Relaxed structures from a DFT study of an ordered monolayer of the carboxylic acid C8H8O2 (R-COOH → RCOO* + ½ H2, R = benzyl) on bare Ta(110)

They can include metastable forms, forms that only their symmetry keeps from distorting, and reference structures, such as a clean host or a free molecule. Many lattices were held, and may come from another functional. Learned potentials proposed many of the starting structures, and made any amorphous part.

A slab (16 C, 14 H, 4 O and 20 Ta atoms), relaxed in rev-vdW-DF2 with the first 10 atoms held:
54
Lattice="6.6556 5.3786 0 -3.8032 2.6893 0 0 0 36" pbc="T T F"
Ta -1.902 1.345 1
Ta 0.951 1.345 1
Ta 0 4.034 1
Ta 2.852 4.034 1
Ta 1.902 6.723 1
Ta 0 0 3.329
Ta -0.951 2.689 3.329
Ta 1.902 2.689 3.329
Ta 0.951 5.379 3.329
Ta 3.803 5.379 3.329
Ta 0.002 4.037 5.628
Ta 2.864 4.022 5.602
Ta 1.921 6.744 5.621
Ta 0.923 1.334 5.669
Ta -1.913 1.358 5.677
Ta 1.922 2.707 7.913
Ta 0.962 5.406 7.888
Ta 3.796 5.407 7.933
Ta -0.912 2.783 7.987
Ta 6.57 5.381 8.081
O 0.601 3.764 9.304
O 3.313 3.066 9.479
O 3.732 6.715 9.602
O -0.578 1.368 9.68
C -0.677 4.368 9.715
C 4.924 5.99 9.878
H 3.964 4.501 11.021
H -1.334 2.938 11.082
C -1.136 4.019 11.095
C 4.853 5.146 11.135
H 1.903 7.135 11.094
H 1.68 1.811 11.227
H 1.679 4.227 11.321
H -2.763 2.289 12.169
C -0.257 4.281 12.295
C 1.141 4.285 12.27
C 4.797 5.735 12.539
C 4.281 6.975 12.916
H 1.709 6.55 13.292
H 2.945 4.345 13.439
C 1.859 4.342 13.465
C -0.897 4.377 13.536
H 1.819 1.74 13.555
C 5.149 4.847 13.565
C -2.47 1.94 14.27
H -2.888 2.906 14.546
C -0.182 4.418 14.731
C 1.209 4.383 14.698
C 5.014 5.166 14.911
C 4.545 6.427 15.274
H 1.796 4.41 15.621
H 5.292 4.428 15.667
H -0.719 4.478 15.682
H 4.446 6.709 16.325

A slab (16 C, 14 H, 4 O and 20 Ta atoms), relaxed in rev-vdW-DF2 with the first 10 atoms held:
54
Lattice="6.6556 5.3786 0 -3.8032 2.6893 0 0 0 36" pbc="T T F"
Ta -1.902 1.345 1
Ta 0.951 1.345 1
Ta 0 4.034 1
Ta 2.852 4.034 1
Ta 1.902 6.723 1
Ta 0 0 3.329
Ta -0.951 2.689 3.329
Ta 1.902 2.689 3.329
Ta 0.951 5.379 3.329
Ta 3.803 5.379 3.329
Ta 0.953 1.307 5.602
Ta 0.024 4.027 5.58
Ta 2.863 4.043 5.625
Ta 1.903 6.739 5.704
Ta 4.733 6.711 5.702
Ta 1.944 2.613 7.848
Ta -0.893 2.694 7.918
Ta 0.902 5.327 7.936
Ta -3.721 2.72 8.054
Ta 3.65 5.311 8.06
O 3.226 3.578 9.446
O 0.895 3.68 9.369
O -0.876 1.321 9.551
O 3.47 6.797 9.665
C -2.004 2.136 9.815
C 2.076 4.416 9.757
H -0.966 3.564 10.963
H 1.085 1.02 11.05
C -1.896 2.973 11.065
C 1.971 4.95 11.17
H 1.013 5.496 11.152
H 2.753 5.715 11.28
H 5.568 5.739 11.721
C -1.889 2.255 12.397
C 2.006 4.1 12.43
H 4.144 4.063 12.534
C 5.23 6.329 12.578
H -0.128 4.03 12.698
C 0.839 3.823 13.148
C 3.223 3.863 13.074
H 1.182 1.32 13.397
C -2.282 2.982 13.526
C 5.283 5.775 13.859
H 5.672 4.765 13.983
C 3.281 3.469 14.41
C 0.887 3.407 14.479
C -2.252 2.421 14.8
H 0.446 6.029 14.895
H -0.044 3.24 15.018
C 4.86 6.494 14.973
C 2.109 3.255 15.127
H -2.589 3.014 15.656
H 4.891 6.039 15.967
H 2.148 2.967 16.182

A slab (16 C, 14 H, 4 O and 20 Ta atoms), relaxed in rev-vdW-DF2 with the first 10 atoms held:
54
Lattice="-6.6556 2.6893 0 -0.9508 -5.3786 0 0 0 36" pbc="T T F"
Ta -2.852 -4.034 1
Ta -6.656 -1.345 1
Ta -3.803 -1.345 1
Ta -0.951 -1.345 1
Ta -4.754 1.345 1
Ta -4.754 -2.689 3.329
Ta -1.902 -2.689 3.329
Ta -5.705 0 3.329
Ta -2.852 0 3.329
Ta 0 0 3.329
Ta -2.84 -4.049 5.613
Ta -4.746 1.364 5.616
Ta -0.965 -1.386 5.671
Ta -6.657 -1.338 5.698
Ta -3.822 -1.347 5.66
Ta -4.795 -2.686 7.938
Ta -2.829 0.002 7.884
Ta -5.687 0.079 7.917
Ta -1.937 -2.842 8.061
Ta -0.038 -0.102 8.052
O -3.214 -1.619 9.28
O -5.433 -1.261 9.536
C -4.192 -0.628 9.671
O -1.38 -3.19 10.111
O -0.132 -0.03 10.161
C -1.053 -4.254 10.742
C -3.929 0.003 11.024
H -2.913 0.448 10.98
H -4.625 0.857 11.118
H -3.361 -2.692 11.276
H -6.108 -1.783 12.008
C -7.147 -1.428 12.121
C -3.719 -2.251 12.206
H -1.066 -1.067 12.151
C -4.038 -0.889 12.247
H -7.08 -0.357 12.351
C -0.855 -0.669 13.147
C -1.08 -4.868 13.288
H -3.587 -4.1 13.299
C -3.853 -3.045 13.345
C -4.472 -0.347 13.465
H -4.79 0.698 13.509
H -1.911 -2.227 14.157
C -1.328 -1.325 14.282
C -0.841 -4.381 14.582
C -4.261 -2.492 14.558
C -4.54 -1.128 14.618
H -6.932 -0.774 14.702
H -4.343 -3.121 15.45
C -1.088 -0.841 15.564
H -4.848 -0.669 15.561
C -1.311 -5.04 15.713
H -1.481 -1.375 16.434
H -1.108 -4.628 16.706

A slab (16 C, 14 H, 4 O and 20 Ta atoms), relaxed in rev-vdW-DF2 with the first 10 atoms held:
54
Lattice="6.6556 5.3786 0 -3.8032 2.6893 0 0 0 36" pbc="T T F"
Ta -1.902 1.345 1
Ta 0.951 1.345 1
Ta 0 4.034 1
Ta 2.852 4.034 1
Ta 1.902 6.723 1
Ta 0 0 3.329
Ta -0.951 2.689 3.329
Ta 1.902 2.689 3.329
Ta 0.951 5.379 3.329
Ta 3.803 5.379 3.329
Ta -0.032 3.972 5.635
Ta 2.854 4.014 5.618
Ta 1.95 6.75 5.584
Ta -1.886 1.346 5.657
Ta 0.94 1.343 5.712
Ta 1.018 5.375 7.795
Ta 3.762 5.364 7.945
Ta 1.983 2.745 7.996
Ta -1.022 2.667 8.099
Ta 6.615 5.35 8.057
O 3.758 3.804 9.408
O 2.277 6.35 9.399
O 0.005 1.437 9.66
O -1.467 4.119 9.66
C -2.62 3.375 9.899
C 1.069 5.707 9.866
H -1.775 1.84 11.057
C -2.59 2.573 11.193
H 0.106 4.443 11.162
C 0.982 5.111 11.223
H 3.128 7.376 11.22
H 1.86 4.456 11.361
H 3.948 5.098 11.4
C 4.12 4.625 12.369
C 0.799 6.004 12.431
H -0.254 3.105 12.593
C -2.408 3.206 12.563
H -0.713 0.603 12.92
C -1.155 3.314 13.171
C 0.27 0.702 13.37
C 3.877 5.346 13.541
H 3.519 6.372 13.485
H 1.451 4.437 13.749
C 1.053 5.452 13.691
C -1.044 3.55 14.544
C 0.372 0.917 14.742
C 4.108 4.772 14.79
C 0.811 6.167 14.862
H -0.061 3.558 15.008
H -0.535 1.011 15.339
C -2.176 3.681 15.341
H 3.899 5.343 15.699
H 1.017 5.707 15.833
H -2.079 3.82 16.421

A slab (16 C, 14 H, 4 O and 24 Ta atoms), relaxed in rev-vdW-DF2 with the first 12 atoms held:
58
Lattice="5.7048 8.0679 0 -3.8032 2.6893 0 0 0 36" pbc="T T F"
Ta -1.902 1.345 1
Ta 0.951 1.345 1
Ta 0 4.034 1
Ta 2.852 4.034 1
Ta 1.902 6.723 1
Ta 4.754 6.723 1
Ta 0 0 3.329
Ta -0.951 2.689 3.329
Ta 1.902 2.689 3.329
Ta 0.951 5.379 3.329
Ta 3.803 5.379 3.329
Ta 2.852 8.068 3.329
Ta -2.832 4.031 5.61
Ta 1.921 6.724 5.611
Ta 0.012 4.037 5.655
Ta -0.941 6.713 5.655
Ta 0.96 9.418 5.657
Ta 3.814 9.402 5.656
Ta -3.755 2.738 7.922
Ta -1.898 5.338 7.947
Ta 0.999 5.424 7.919
Ta 2.85 8.042 7.949
Ta -0.923 2.758 7.961
Ta 3.825 5.457 7.956
O 0.602 3.685 9.339
O 1.5 9.045 9.348
O -0.492 5.668 9.524
O 4.262 8.378 9.528
C -0.666 4.279 9.721
C 4.052 6.993 9.731
H -1.205 2.745 11.079
C -1.149 3.849 11.091
H 3.465 5.491 11.093
C 3.543 6.596 11.097
H -2.191 4.212 11.173
H 2.502 6.96 11.171
H 2.476 9.777 11.391
H -0.805 6.396 12.007
C -0.36 4.307 12.296
C 4.322 7.054 12.314
C 1.904 9.943 12.307
C -0.313 5.662 12.649
H 0.188 2.301 12.902
C 0.221 3.366 13.158
C -3.137 2.258 13.476
H -2.056 2.399 13.467
H 2.542 7.101 13.525
C 3.624 7.239 13.515
C 0.285 6.066 13.844
H 0.282 7.126 14.115
C 0.81 3.765 14.359
C 0.841 5.116 14.706
C 4.286 7.609 14.686
C 1.864 10.502 14.668
H 1.251 3.014 15.019
H -3.311 2.728 15.578
H 1.301 5.432 15.647
H 3.716 7.756 15.607

A slab (16 C, 14 H, 4 O and 24 Ta atoms), relaxed in rev-vdW-DF2 with the first 12 atoms held:
58
Lattice="0 8.0679 0 -5.7048 0 0 0 0 36" pbc="T T F"
Ta -4.754 1.345 1
Ta -1.902 1.345 1
Ta -2.852 4.034 1
Ta 0 4.034 1
Ta -3.803 6.723 1
Ta -0.951 6.723 1
Ta -2.852 0 3.329
Ta 0 0 3.329
Ta -3.803 2.689 3.329
Ta -0.951 2.689 3.329
Ta -4.754 5.379 3.329
Ta -1.902 5.379 3.329
Ta -2.852 4.038 5.606
Ta -0.013 4.037 5.642
Ta -4.75 1.341 5.687
Ta -1.881 1.349 5.65
Ta -3.821 6.723 5.71
Ta -0.942 6.716 5.663
Ta -2.902 0.087 7.863
Ta -3.669 2.736 7.878
Ta -1.961 5.39 7.901
Ta -0.009 0.028 8.039
Ta -0.924 2.716 8.003
Ta -4.872 5.318 8.086
O -1.744 7.13 9.286
O -5.059 3.537 9.404
O -0.211 1.467 9.651
O -5.228 6.627 9.722
C -4.693 2.147 9.773
C -0.822 6.097 9.75
H -2.876 2.333 10.84
H -2.286 4.986 10.783
C -3.898 1.957 11.049
C -1.307 5.454 11.026
H -3.794 0.861 11.151
H -1.224 0.192 11.334
H -0.638 4.608 11.251
H -4.174 4.615 11.733
C -1.487 6.316 12.26
C -1.451 7.715 12.252
C -4.365 2.549 12.361
C -4.397 3.937 12.563
H -4.574 0.627 13.315
C -1.696 0.365 13.425
H -1.678 1.456 13.399
C -4.613 1.709 13.453
H -1.77 4.566 13.493
C -1.745 5.658 13.472
C -4.673 4.468 13.822
H -4.683 5.55 13.96
C -1.968 6.375 14.646
C -1.953 7.77 14.625
C -4.879 2.238 14.718
C -4.911 3.62 14.906
H -2.146 0.274 15.537
H -5.066 1.561 15.556
H -2.168 5.837 15.577
H -5.119 4.039 15.894

A slab (16 C, 14 H, 4 O and 24 Ta atoms), relaxed in rev-vdW-DF2 with the first 12 atoms held:
58
Lattice="0 8.0679 0 -5.7048 0 0 0 0 36" pbc="T T F"
Ta -4.754 1.345 1
Ta -1.902 1.345 1
Ta -2.852 4.034 1
Ta 0 4.034 1
Ta -3.803 6.723 1
Ta -0.951 6.723 1
Ta -2.852 0 3.329
Ta 0 0 3.329
Ta -3.803 2.689 3.329
Ta -0.951 2.689 3.329
Ta -4.754 5.379 3.329
Ta -1.902 5.379 3.329
Ta -4.758 1.33 5.628
Ta -1.906 1.331 5.629
Ta -3.792 6.751 5.636
Ta -2.847 4.039 5.651
Ta -0.009 4.035 5.697
Ta -0.944 6.752 5.666
Ta -3.793 2.626 7.915
Ta -1.92 5.427 7.926
Ta -4.75 5.478 7.864
Ta -0.988 2.641 7.963
Ta -5.662 0.042 8.127
Ta -2.849 8.056 8.082
O -3.522 4.413 9.275
O -1.253 4.039 9.537
C -2.522 3.422 9.67
O -2.543 7.733 10.144
O -0.31 7.896 10.192
C -1.428 7.671 10.783
H -3.714 2.214 10.949
C -2.789 2.817 11.034
H -1.966 2.104 11.213
H -4.862 4.499 11.671
H -4.685 0.428 12.096
C -2.904 3.753 12.214
H -0.937 6.217 12.199
C -1.443 7.205 12.209
C -4.068 4.509 12.426
H -2.487 7.012 12.493
C -5.22 0.614 13.032
H -1 3.157 13.049
C -0.779 0.039 13.231
C -1.904 3.757 13.196
C -4.238 5.221 13.615
H -5.154 5.788 13.79
H -3.668 1.864 13.86
C -4.646 1.41 14.025
C -1.437 0.264 14.448
C -2.074 4.471 14.385
C -3.249 5.193 14.603
H -2.419 7.883 14.613
H -1.293 4.442 15.149
C -5.312 1.632 15.234
C -0.858 1.052 15.444
H -3.399 5.733 15.541
H -4.853 2.259 16.002
H -1.395 1.22 16.382

A slab (16 C, 14 H, 4 O and 24 Ta atoms), relaxed in rev-vdW-DF2 with the first 12 atoms held:
58
Lattice="0 8.0679 0 -5.7048 0 0 0 0 36" pbc="T T F"
Ta -4.754 1.345 1
Ta -1.902 1.345 1
Ta -2.852 4.034 1
Ta 0 4.034 1
Ta -3.803 6.723 1
Ta -0.951 6.723 1
Ta -2.852 0 3.329
Ta 0 0 3.329
Ta -3.803 2.689 3.329
Ta -0.951 2.689 3.329
Ta -4.754 5.379 3.329
Ta -1.902 5.379 3.329
Ta -4.785 1.31 5.619
Ta -1.919 1.334 5.646
Ta -3.768 6.738 5.64
Ta -0.907 6.774 5.622
Ta -2.853 4.028 5.672
Ta -0.008 4.036 5.711
Ta -1.792 5.488 7.845
Ta -3.87 2.556 7.928
Ta -4.629 5.451 7.941
Ta -1.087 2.657 7.994
Ta -5.665 0.029 8.142
Ta -2.86 8.018 8.126
O -3.874 4.122 9.414
O -1.504 4.164 9.482
C -2.679 3.399 9.72
O -2.548 7.787 10.194
O -0.316 7.926 10.21
C -1.427 7.712 10.819
H -3.535 2.066 11.13
C -2.696 2.785 11.105
H -1.769 2.194 11.204
H -4.766 4.481 11.76
H -4.639 0.366 12.019
H -1.007 6.219 12.218
C -1.433 7.245 12.246
C -2.805 3.728 12.283
C -3.966 4.487 12.507
H -2.479 7.127 12.56
C -5.107 0.548 12.99
H -0.892 3.138 13.103
C -0.672 0.016 13.253
C -1.796 3.736 13.257
C -4.123 5.204 13.694
H -3.456 1.71 13.751
H -5.036 5.777 13.87
C -4.44 1.292 13.965
C -1.954 4.452 14.447
C -1.241 0.224 14.518
C -3.124 5.179 14.673
H -2.225 7.872 14.736
C -5.018 1.503 15.219
H -1.163 4.425 15.201
C -0.569 0.962 15.495
H -3.264 5.724 15.61
H -4.486 2.092 15.972
H -1.036 1.117 16.471

A slab (16 C, 14 H, 4 O and 28 Ta atoms), relaxed in rev-vdW-DF2 with the first 14 atoms held:
62
Lattice="0 8.0679 0 -6.6556 2.6893 0 0 0 36" pbc="T T F"
Ta -1.902 1.345 1
Ta -5.705 4.034 1
Ta -2.852 4.034 1
Ta 0 4.034 1
Ta -3.803 6.723 1
Ta -0.951 6.723 1
Ta -4.754 9.412 1
Ta 0 0 3.329
Ta -3.803 2.689 3.329
Ta -0.951 2.689 3.329
Ta -4.754 5.379 3.329
Ta -1.902 5.379 3.329
Ta -5.705 8.068 3.329
Ta -2.852 8.068 3.329
Ta -1.901 1.356 5.645
Ta -2.849 4.03 5.648
Ta -5.717 4.052 5.617
Ta -0.958 6.718 5.644
Ta -4.75 9.395 5.639
Ta -6.653 6.72 5.664
Ta -3.798 6.714 5.696
Ta -0.001 0.022 7.879
Ta -3.821 2.646 7.931
Ta -4.847 5.341 7.896
Ta -5.636 8.047 7.883
Ta -0.961 2.726 7.988
Ta -2.83 8.05 7.992
Ta -1.906 5.348 8.068
O -3.534 4.372 9.293
O -0.264 6.326 9.279
O -2.349 2.429 9.565
O -2.442 6.894 9.712
C -1.16 7.441 9.707
C -2.257 3.823 9.797
H -6.115 7.062 10.573
H -6.379 3.229 10.778
C -0.704 8.135 10.978
H -1.414 0.898 11.115
C -2.098 4.135 11.274
H -2.061 5.228 11.394
C -6.259 6.41 11.438
H -4.155 6.027 11.644
H -3.02 3.779 11.773
C -0.897 3.501 11.928
H -5.168 9.581 12.022
C -5.148 5.84 12.058
C -0.619 7.312 12.238
H -2.698 7.597 12.75
C -6.055 9.451 12.653
C -1.049 2.709 13.074
C -1.746 7.151 13.057
C -5.313 5.054 13.202
H -2.054 2.526 13.47
H -4.444 4.609 13.695
C -6.595 4.84 13.712
C -5.96 8.76 13.862
H -5.002 8.334 14.173
C -1.658 6.448 14.259
H -0.081 1.524 14.597
C -0.433 5.909 14.666
H -2.545 6.33 14.887
H -0.361 5.362 15.609

A slab (16 C, 14 H, 4 O and 28 Ta atoms), relaxed in rev-vdW-DF2 with the first 14 atoms held:
62
Lattice="-9.5081 2.6893 0 -0.9508 -5.3786 0 0 0 36" pbc="T T F"
Ta -2.852 -4.034 1
Ta -9.508 -1.345 1
Ta -6.656 -1.345 1
Ta -3.803 -1.345 1
Ta -0.951 -1.345 1
Ta -7.606 1.345 1
Ta -4.754 1.345 1
Ta -7.606 -2.689 3.329
Ta -4.754 -2.689 3.329
Ta -1.902 -2.689 3.329
Ta -8.557 0 3.329
Ta -5.705 0 3.329
Ta -2.852 0 3.329
Ta 0 0 3.329
Ta -3.826 -1.411 5.603
Ta -9.51 -1.336 5.629
Ta -6.665 -1.316 5.609
Ta -2.846 -4.036 5.662
Ta -0.935 -1.315 5.665
Ta -4.765 1.333 5.684
Ta -7.609 1.361 5.69
Ta -2.967 -0.032 7.849
Ta -1.895 -2.673 7.919
Ta -7.504 -2.584 7.936
Ta -8.667 -0.031 7.938
Ta -4.665 -2.699 7.996
Ta -5.868 -0.049 8.003
Ta -10.371 -2.601 8.058
O -1.635 0.352 9.441
O -6.572 1.315 9.489
O -3.212 -2.766 9.611
O -8.917 1.262 9.594
C -3.636 -4.104 9.735
C -7.767 2.042 9.772
H -3.954 0.007 10.897
H -7.981 -1.728 10.978
C -3.392 0.948 11.035
C -8.66 -2.589 11.097
H -5.11 -3.649 11.189
H -9.671 -2.176 11.269
H -2.208 -2.843 11.814
H -8.963 0.626 12.222
C -3.454 -4.559 12.253
C -7.26 1.952 12.271
C -2.413 -3.657 12.515
H -6.425 -2.259 12.595
C -8.023 0.868 12.727
C -7.015 -3.118 12.933
H -3.561 -0.916 12.979
C -2.749 -0.209 13.173
C -1.646 -3.782 13.675
C -7.59 0.11 13.817
H -0.851 -3.06 13.873
C -5.633 1.509 14.028
H -8.182 -0.742 14.158
C -1.983 -0.333 14.333
H -5.646 -3.615 14.529
C -6.395 0.427 14.47
C -1.901 -4.808 14.587
H -2.194 -1.143 15.037
H -6.062 -0.172 15.321
H -1.295 -4.903 15.492

A slab (16 C, 14 H, 4 O and 28 Ta atoms), relaxed in rev-vdW-DF2 with the first 14 atoms held:
62
Lattice="-9.5081 2.6893 0 -0.9508 -5.3786 0 0 0 36" pbc="T T F"
Ta -2.852 -4.034 1
Ta -9.508 -1.345 1
Ta -6.656 -1.345 1
Ta -3.803 -1.345 1
Ta -0.951 -1.345 1
Ta -7.606 1.345 1
Ta -4.754 1.345 1
Ta -7.606 -2.689 3.329
Ta -4.754 -2.689 3.329
Ta -1.902 -2.689 3.329
Ta -8.557 0 3.329
Ta -5.705 0 3.329
Ta -2.852 0 3.329
Ta 0 0 3.329
Ta -2.86 -4.074 5.633
Ta -9.484 -1.313 5.613
Ta -4.753 1.342 5.601
Ta -3.805 -1.361 5.695
Ta -0.955 -1.365 5.676
Ta -6.639 -1.333 5.694
Ta -7.593 1.358 5.656
Ta -4.815 -2.805 7.948
Ta -1.985 -2.79 7.921
Ta -10.341 -2.687 7.875
Ta -7.601 -2.676 7.906
Ta -5.666 0.073 7.944
Ta -8.614 0.069 7.988
Ta -2.81 -0.073 8.055
O -3.388 -1.958 9.364
O -5.589 -1.363 9.463
O -1.142 -0.318 9.538
O -0.581 -2.632 9.551
C -4.272 -0.854 9.706
C -9.651 1.38 9.758
H -7.939 0.988 10.956
H -9.537 -2.748 11.108
C -4.09 -0.334 11.12
C -8.875 1.567 11.056
H -4.584 0.65 11.172
H -3.01 -0.158 11.265
H -3.134 -2.774 11.917
C -4.641 -1.248 12.186
H -8.716 -0.832 12.314
C -9.59 1.142 12.318
C -4.034 -2.48 12.467
H -2.023 -5.033 12.621
H -6.255 0.089 12.704
C -9.373 -0.137 12.847
C -5.781 -0.876 12.91
C -0.913 -0.662 13.017
C -4.563 -3.317 13.449
H -4.094 -4.281 13.65
C -6.305 -1.709 13.902
C -9.947 -0.515 14.062
C -5.696 -2.936 14.171
C -1.49 -1.04 14.231
H -9.757 -1.512 14.467
H -7.184 -1.393 14.468
C -1.251 -2.309 14.76
H -2.12 -0.338 14.782
H -6.103 -3.598 14.94
H -1.697 -2.599 15.714

A slab (16 C, 14 H, 4 O and 28 Ta atoms), relaxed in rev-vdW-DF2 with the first 14 atoms held:
62
Lattice="8.5572 8.0679 0 -3.8032 2.6893 0 0 0 36" pbc="T T F"
Ta -1.902 1.345 1
Ta 0.951 1.345 1
Ta 0 4.034 1
Ta 2.852 4.034 1
Ta 1.902 6.723 1
Ta 4.754 6.723 1
Ta 3.803 9.412 1
Ta 0 0 3.329
Ta -0.951 2.689 3.329
Ta 1.902 2.689 3.329
Ta 0.951 5.379 3.329
Ta 3.803 5.379 3.329
Ta 2.852 8.068 3.329
Ta 5.705 8.068 3.329
Ta 0.977 1.336 5.574
Ta 0.017 4.012 5.607
Ta 2.832 4.002 5.55
Ta 1.867 6.748 5.706
Ta 4.736 6.758 5.718
Ta 3.79 9.401 5.745
Ta 6.673 9.395 5.673
Ta 3.616 5.239 7.788
Ta 1.894 2.7 7.855
Ta -3.68 2.801 7.904
Ta -0.891 2.723 7.972
Ta 0.868 5.236 8.07
Ta 2.697 8.061 8.081
Ta 5.706 8.064 8.085
O -2.327 1.803 9.416
O 4.785 5.394 9.511
O 7.443 7.932 9.517
O 4.124 7.651 9.567
C -1.012 1.244 9.663
H 1.833 2.846 9.946
C 5.095 6.71 9.883
C 0.984 3.622 9.992
C 1.518 4.975 10.308
H 2.61 5.082 10.324
C -0.062 3.146 10.912
H 0.547 1.087 11.049
C -0.38 1.684 10.953
C 0.807 5.805 11.229
C 5.63 6.816 11.309
H 6.502 7.478 11.316
H 1.23 6.782 11.454
H 6.027 5.824 11.573
H -1.029 1.448 11.816
C -0.687 4.001 11.787
C -0.305 5.364 11.907
C 4.653 7.296 12.356
H 5.476 9.289 12.403
H -1.455 3.601 12.456
H 3.595 5.424 12.546
H 2.98 3.322 12.619
C 4.745 8.607 12.847
C 3.685 6.45 12.911
C 2.843 6.893 13.934
C 3.918 9.052 13.878
H 7.811 7.388 14.247
H 2.089 6.217 14.346
C 2.962 8.194 14.428
H 6.107 5.855 15.226

A slab (16 C, 14 H, 4 O and 28 Ta atoms), relaxed in rev-vdW-DF2 with the first 14 atoms held:
62
Lattice="-9.5081 2.6893 0 -0.9508 -5.3786 0 0 0 36" pbc="T T F"
Ta -2.852 -4.034 1
Ta -9.508 -1.345 1
Ta -6.656 -1.345 1
Ta -3.803 -1.345 1
Ta -0.951 -1.345 1
Ta -7.606 1.345 1
Ta -4.754 1.345 1
Ta -7.606 -2.689 3.329
Ta -4.754 -2.689 3.329
Ta -1.902 -2.689 3.329
Ta -8.557 0 3.329
Ta -5.705 0 3.329
Ta -2.852 0 3.329
Ta 0 0 3.329
Ta -9.518 -1.354 5.604
Ta -3.796 -1.37 5.615
Ta -6.647 -1.316 5.6
Ta -2.857 -4.048 5.678
Ta -0.951 -1.343 5.685
Ta -4.751 1.335 5.701
Ta -7.613 1.355 5.669
Ta -7.507 -2.601 7.915
Ta -8.656 -0.067 7.905
Ta -2.941 -0.087 7.946
Ta -1.961 -2.784 7.971
Ta -10.315 -2.683 8.016
Ta -4.684 -2.62 7.969
Ta -5.864 -0.058 8.004
O -2.363 -4.592 9.314
O -4.562 -4.043 9.512
O -6.553 1.312 9.481
O -8.895 1.227 9.576
C -3.268 -3.511 9.733
C -7.749 2.019 9.756
H -7.912 -1.808 10.999
C -3.034 -3.013 11.143
C -8.656 -2.619 11.083
H -2.094 -2.434 11.169
H -9.644 -2.138 11.207
H -3.84 -2.276 11.317
H -4.017 0.484 11.763
H -9.147 0.665 12.084
C -3.021 -4.07 12.227
C -7.384 1.892 12.276
C -3.143 0.423 12.415
H -6.507 -2.436 12.732
C -8.241 0.852 12.668
H -1.101 -3.443 12.977
C -7.182 -3.244 13.033
C -1.926 -4.149 13.099
C -3.106 -0.519 13.445
H -3.953 -1.196 13.59
C -7.953 0.082 13.794
C -1.886 -5.095 14.125
H -8.622 -0.731 14.089
C -5.949 1.375 14.17
C -2.004 -0.598 14.299
C -6.809 0.345 14.553
H -1.017 -5.149 14.784
H -5.996 -3.799 14.75
H -1.977 -1.346 15.095
H -6.588 -0.256 15.438
